HSE06 predicts that ordered In₀.₄Ga₀.₂Al₀.₄As(100) surface [C2, no. 5] (d_slab = 13.9 Å) has a calculated Eg (direct) of 1.669 eV.
LDA gives TiCo₄Ge₆(001) surface [I-42m, no. 121] (d_slab = 12.7 Å) (remark: doubtful: it includes the strain energy of another functional's geometry) a surface energy per unit area of 1.8 J m⁻².
LDA gives Ba₄RhAs [P-1, no. 2] a DOS within ~0.4 eV of EF of 0.594 states/eV per atom.
r2SCAN gives YPt₅Al₂(100) surface [I4/mmm, no. 139] (d_slab = 8.1 Å) a DOS within ~0.2 eV of EF of 0.402 states/eV per atom.
PBEsol predicts that the (100) surface of Zr6MoAg [C2/m] (9.3 Å film) has a DOS within ~0.2 eV of EF of 1.032 states/eV per atom.
HSE06 gives a Sn_P center (site 4 of 6) in RuP₃ [P-1, no. 2] (1 of 36 replaced) a calculated widest gap in the density of states around EF of 1.436 eV and a calculated ε(lowest unoccupied) − ε(highest occupied) of 0.000 eV.
PBEsol+DMFT predicts that Zr6PdIn [Pm-3] has a long-time d-shell moment in the paramagnet (maximum over sites) of 0.019 μB and a largest unscreened (instantaneous) d-shell local moment of 0.830 μB.
HSE06 gives the (010) surface of FePt3Ni4 [Immm] (5.6 Å film) (remark: doubtful: it includes the strain energy of another functional's geometry) a surface energy per unit area of 1.9 J m⁻².
TASK predicts that Sr₂HgAsSb(100) surface [Cmc2₁, no. 36] (d_slab = 4.6 Å) has a calculated Eg (direct) of 0.943 eV.
PBEsol gives an Al_Y center (site 2 of 2) in Gd₃YO₆ [R-3, no. 148] (1 of 4 replaced) a unit-cell parameter a of 9.527 Å, a unit cell dimension c of 11.30 Å, an avg. dopant–NN distance (6 neighbors) of 2.004 Å and a change in average atomic volume of -2.892 %.
r2SCAN gives MoCrAs₃P [Cm, no. 8] a mean As–neighbor distance (6 nearest neighbors) of 2.612 Å and a mean P–neighbor distance (6 nearest neighbors) of 2.502 Å.
r2SCAN+SOC gives La₂Cu₃Ga₆(10-10) surface [P-62m, no. 189] (d_slab = 19.7 Å) (remark: doubtful: the cells may differ in a second way, such as a distortion that only some of them made, so their differences needn't come from the stated change) a workfunction of 3.6 eV.
r2SCAN predicts that the (100) surface of Mn2Ge [I4/mmm] (8.8 Å film) (remark: doubtful: the result may have an error that comes from the set-up or the analysis) has a highest spin magnetic moment among all atomic sites of 4.108 μB.
PBEsol gives the (010) surface of CaLaO4 [Cm] (4.0 Å film) an average nearest-neighbor distance of 1.921 Å, an extent of the slab's atomic coordinates along the surface normal of 2.138 Å and a shortest interatomic distance d_min of 1.366 Å.
r2SCAN gives a neutral Sb-on-As antisite in Ga4P2AsSb [Pm] (32-atom cell) a mean outward displacement of first-shell atoms from the defect site of 0.125 Å and a max. displacement of host atoms of 0.138 Å.
HSE06 predicts that a F_O center (next to 2 Nb) in tetragonal perovskite KNbO₃ (1 of 24 replaced) has a calculated widest gap in the density of states around EF of 2.796 eV and a calculated ε(lowest unoccupied) − ε(highest occupied) of 0.000 eV.